Computed values

PET-OMat-S+D3(BJ) (machine-learned potential) run on MgSnN2 (space group P3m1) finished: V/N = 14.1 Å³ per atom